Simulation summary

We ran r2SCAN on Lu2In(11-20) surface (space group P63/mmc) (Lu2In-terminated, with Lu2In beneath) and found that its surface energy per unit area is 1.0 J/m^2.

When a neutral vacancy on the strontium sublattice in Sr2Sb (space group I4/mmm) (Sr-rich growth conditions, 4c site at fractional coordinates (0, 0.5, 0)) is calculated with r2SCAN+rVV10, the unrelaxed defect formation energy is 1.23 eV.

We ran r2SCAN+rVV10 on CsSH(101) surface (space group I4/m) (H-terminated, with CsS2H beneath) and found that its surface energy per unit area is 0.3 J/m^2.

We ran HSE06 on Mg2ZnO3(10-12) surface (space group P-3m1) (Mg2ZnO3-terminated, with Mg2ZnO3 beneath, from the bulk band edges) and found that its E_vac − E_VBM is 6.0 eV.

When Hf8C4N(10-11) surface (space group R-3m) (terminated by 2 C, with 4 Hf beneath) is calculated with r2SCAN, the electron work function is 5.3 eV.

We ran PBE0 on Ge on Si's site next to O on N's site in beta-Si3N4 (space group P63/m) and found that its E(+/-) - E_VBM is 3.36 eV.

We ran r2SCAN on CaGaN(100) surface (space group P4/nmm) (CaGaN-terminated, with CaGaN beneath) and found that its electron work function is 3.3 eV.

We ran r2SCAN+rVV10 on Sb16Te3(0001) surface (space group R-3m) (Te-terminated, with Sb beneath) and found that its electron work function is 4.4 eV.

When PbAl2O4(100) surface (space group Ama2) (PbO-terminated, with AlO beneath, from the bulk band edges) is calculated with HSE06, the conduction band minimum below the vacuum level is 1.8 eV.

When ScAl3N4(11-1) surface (space group Cm) (Al2N2-terminated, with ScAlN2 beneath, from the bulk band edges) is calculated with HSE06, the E_vac − E_VBM is 7.0 eV.

We ran r2SCAN+rVV10 with HSE06 band edges on a vacancy on the arsenic sublattice in K2GeAs2 (space group Ibam) and found that its number of unpaired spins in charge state +1 is 0.00, its number of unpaired spins in charge state 0 is 1 and its number of unpaired spins in charge state -1 is 0.00.

When interstitial ruthenium diffusion in zinc-blende AlAs (net charge 0, unpaired electrons: 2) is calculated with HSE06, the 3D migration barrier is 1.45 eV.